Pr<sub>7</sub>Pt<sub>3</sub> [#186]
functional: r²SCAN
mean Bader atomic volume of praseodymium: 27.8 Å^3
mean Bader atomic volume of platinum: 34.4 Å^3

V<sub>5</sub>Cr<sub>4</sub>Ga [#123]
functional: r²SCAN
mean Bader atomic volume of vanadium: 11.6 Å^3
mean Bader atomic volume of chromium: 14.0 Å^3
mean Bader atomic volume of gallium: 16.5 Å^3

NiTe [#160]
functional: r²SCAN
mean Bader atomic volume of nickel: 12.6 Å^3
mean Bader atomic volume of tellurium: 25.6 Å^3

HfCr3Ge2 [P63/mmc]
functional: r²SCAN
mean Bader atomic volume of hafnium: 15.3 Å^3
mean Bader atomic volume of chromium: 12.3 Å^3
mean Bader atomic volume of germanium: 20.1 Å^3

Nb<sub>2</sub>Ni<sub>3</sub>Ru<sub>3</sub> [#47]
functional: r²SCAN
mean Bader atomic volume of niobium: 12.1 Å^3
mean Bader atomic volume of nickel: 11.9 Å^3
mean Bader atomic volume of ruthenium: 15.5 Å^3

KSrMnCl<sub>6</sub> [#15]
functional: r2SCAN+U+rVV10
mean Bader atomic volume of potassium: 21.5 Å^3
mean Bader atomic volume of strontium: 19.3 Å^3
mean Bader atomic volume of manganese: 9.5 Å^3
mean Bader atomic volume of chlorine: 34.4 Å^3

Na2CeGeSe4 [P2/m, monoclinic]
functional: r2SCAN+rVV10
mean Bader atomic volume of sodium: 9.6 Å^3
mean Bader atomic volume of cerium: 19.5 Å^3
mean Bader atomic volume of germanium: 18.2 Å^3
mean Bader atomic volume of selenium: 35.8 Å^3

C<sub>16</sub>H<sub>11</sub>F<sub>3</sub>O [#2]
functional: r2SCAN+rVV10
mean Bader atomic volume of carbon: 9.8 Å^3
mean Bader atomic volume of hydrogen: 6.4 Å^3
mean Bader atomic volume of oxygen: 17.0 Å^3
mean Bader atomic volume of fluorine: 15.5 Å^3

La<sub>2</sub>Pd<sub>6</sub>Au [#164]
functional: r²SCAN
mean Bader atomic volume of lanthanum: 20.9 Å^3
mean Bader atomic volume of palladium: 18.9 Å^3
mean Bader atomic volume of gold: 21.5 Å^3

SrAl2Cm2O7 [I4/mmm]
functional: r²SCAN
mean Bader atomic volume of strontium: 14.7 Å^3
mean Bader atomic volume of aluminum: 3.1 Å^3
Bader basin volume averaged over Cm sites: 16.3 Å^3
mean Bader atomic volume of oxygen: 12.2 Å^3

SrCaHgP<sub>2</sub> [#36]
functional: r2SCAN+rVV10
mean Bader atomic volume of strontium: 20.0 Å^3
mean Bader atomic volume of calcium: 13.5 Å^3
mean Bader atomic volume of mercury: 25.1 Å^3
mean Bader atomic volume of phosphorus: 31.8 Å^3

MnRh<sub>4</sub>Sn<sub>2</sub> [#166]
functional: r²SCAN
mean Bader atomic volume of manganese: 10.2 Å^3
mean Bader atomic volume of rhodium: 18.7 Å^3
mean Bader atomic volume of tin: 15.7 Å^3